a-HfO2 slab with 6.7 surface OH per nm², reaction OH* + triazole → C2H2N3* + H2O (triazole = 1,2,4-triazole), slab cell with a surface area of 1.19 nm² by r2SCAN+rVV10 (remark: one patch of a glass that a learned potential made) => dTS(H–O) of the bond formed in the reaction 1.18 Å, dTS(Hf–N) of the bond formed in the reaction 2.34 Å, dTS(N–H) of the bond cleaved in the reaction 1.32 Å, dTS(Hf–O) of the bond cleaved in the reaction 2.25 Å, lower limit on the imaginary-mode wavenumber at the TS 442 cm⁻¹, ZPE correction to ETS (reference: separated reactants) -0.07 eV
amorphous Al2O3 with 7.2 OH per nm², reaction AsH3 → AsH2* + H* (with the H going to the surface's O), 1.11 nm² cell by r2SCAN+rVV10 (remark: one patch of a glass that a learned potential made; the slab has a lower form) => dTS(H–O) of the bond formed in the reaction 1.18 Å, dTS(As–Al) of the bond formed in the reaction 2.66 Å, dTS(As–H) of the bond cleaved in the reaction 1.95 Å, lower limit on the imaginary-mode wavenumber at the TS 721 cm⁻¹, ZPE correction to ETS (reference: separated reactants) -0.04 eV
methylated amorphous SiO2 (a model of SiOCH), with 2.8 Si-CH3 and 1.4 OH per nm², carrying the product of O-H* + Ru(EtCp)2 → O-Ru(EtCp)* + EtCpH, reaction Ru(EtCp)* + H2 → RuH(EtCp)* + H* (with that H on an atom that held the fragment), slab cell with a surface area of 1.45 nm² by r2SCAN+rVV10 (remark: one patch of a glass that a learned potential made; the precursor's own reaction is doubtful; the slab may have a lower form) => dTS(H–O) of the bond formed in the reaction 1.17 Å, dTS(Ru–H) of the bond formed in the reaction 1.76 Å, interatomic H–H distance at the TS for a bond that breaks 1.14 Å, lower limit on the imaginary-mode wavenumber at the TS 928 cm⁻¹, ZPE correction to ETS (reference: separated reactants) 0.07 eV
bare W(110) surface, reaction H2O → OH* + H* (dissociative adsorption), lateral cell area of 1.13 nm² by r2SCAN+rVV10 => d(H–O) at the TS (bond cleaved) 1.17 Å, lower bound on ν‡ (imaginary mode, absolute value) 1141 cm⁻¹
amorphous TiO2 surface with 4.1 OH groups per nm² after Ru(tmm)(CO)3 reacts with O-H* to form O-Ru(CO)3(tmm·H)*, reaction Ru(CO)3(tmm·H)* + H2 → RuH(CO)3(tmm·H)* + H* (with that H on an atom that held the fragment, and then RuC7H8O3 leaves to the gas), slab cell with a surface area of 1.46 nm² by r2SCAN+rVV10 (remark: one patch of a glass that a learned potential made) => dTS(H–O) of the bond formed in the reaction 1.92 Å, dTS(Ru–H) of the bond formed in the reaction 2.36 Å, interatomic H–H distance at the TS for a bond that breaks 0.77 Å, lower limit on the imaginary-mode wavenumber at the TS 302 cm⁻¹, ZPE correction to ETS (reference: separated reactants) 0.09 eV
hydroxylated m-ZrO2(001) (7.5 bridging OH nm⁻²), reaction O-H* + Ti(OiPr)4 → O-Ti(OiPr)3* + iPrOH (first ligand exchange), lateral cell area of 1.07 nm² by r2SCAN+rVV10 (remark: crowded by its periodic images) => d(H–O) at the TS (bond formed) 1.15 Å, d(Ti–O) at the TS (bond formed) 2.23 Å, d(O–H) at the TS (bond cleaved) 1.25 Å, d(Ti–O) at the TS (bond cleaved) 2.01 Å, lower bound on ν‡ (imaginary mode, absolute value) 210 cm⁻¹
a-Ta2O5 slab with 4.7 surface OH per nm², reaction Hacac → acac* + H* (by O-H scission; Hacac = acetylacetone (enol)), slab cell with a surface area of 1.27 nm² by r2SCAN+rVV10 (remark: one patch of a glass that a learned potential made; the slab has a lower form) => dTS(H–O) of the bond formed in the reaction 1.20 Å, dTS(O–Ta) of the bond formed in the reaction 2.02 Å, dTS(O–H) of the bond cleaved in the reaction 1.21 Å, lower limit on the imaginary-mode wavenumber at the TS 391 cm⁻¹
Cu2O(100) with 5.6 bridging OH per nm² (a model of copper's native oxide), reaction C5H7O2* + H2O → Hacac + OH* at a full inhibitor layer of acetylacetone (enol) (bound by Hacac + OH* → C5H7O2* + H2O; 2.8 per nm²), 1.43 nm² cell by r2SCAN+rVV10 (remark: the saddle covers only part of the step; the top comes before the co-reactant splits) => dTS(H–O) of the bond formed in the reaction 1.46 Å, dTS(O–Cu) of the bond formed in the reaction 1.86 Å, dTS(O–H) of the bond cleaved in the reaction 1.03 Å, smallest of the 3 scissile oxygen–copper bond distances at the transition state 2.01 Å, longest oxygen–copper distance in the transition state among the 3 such bonds broken in the reaction 3.73 Å, lower limit on the imaginary-mode wavenumber at the TS 37 cm⁻¹
RuO2 (110), bare, reaction aniline → C6H6N* + H* (by C-H scission), slab cell with a surface area of 1.18 nm² by r2SCAN+rVV10 (remark: r2SCAN+rVV10's magnetism here may be an artefact) => dTS(H–O) of the bond formed in the reaction 1.24 Å, dTS(C–H) of the bond cleaved in the reaction 1.40 Å, lower limit on the imaginary-mode wavenumber at the TS 1359 cm⁻¹
amorphous WO3 with 4.1 OH per nm² (a model of tungsten's native oxide), reaction O-H* + RuO4 → O* and (RuO4·H)*, 1.46 nm² cell by r2SCAN+rVV10 (remark: one patch of a glass that a learned potential made) => dTS(H–O) of the bond formed in the reaction 1.05 Å, dTS(O–H) of the bond cleaved in the reaction 1.47 Å, lower limit on the imaginary-mode wavenumber at the TS 368 cm⁻¹
Ru(0001)-(2×2)-O (0.25 ML, hcp sites), reaction Ru(EtCp)2 → C14H17Ru* + H* (by C-H scission, with the H going to the surface's O; Ru(EtCp)2 = bis(ethylcyclopentadienyl)ruthenium), slab cell with a surface area of 1.01 nm² by r2SCAN+rVV10 (remark: the saddle covers only part of the step) => dTS(H–O) of the bond formed in the reaction 1.42 Å, dTS(C–H) of the bond cleaved in the reaction 2.41 Å, lower limit on the imaginary-mode wavenumber at the TS 608 cm⁻¹
a-InGaZnO4 slab with 6.9 surface OH per nm², reaction C4H9S* → C4H8 + S* + H* at a full inhibitor layer of butanethiol (bound by BuSH + OH* → C4H9S* + H2O; 5.2 per nm²), slab cell with a surface area of 1.16 nm² by r2SCAN+rVV10 (remark: one patch of a glass that a learned potential made; other bonds change too; the slab has a lower form) => dTS(H–O) of the bond formed in the reaction 1.19 Å, dTS(S–C) of the bond cleaved in the reaction 2.38 Å, dTS(C–H) of the bond cleaved in the reaction 1.43 Å, lower limit on the imaginary-mode wavenumber at the TS 1134 cm⁻¹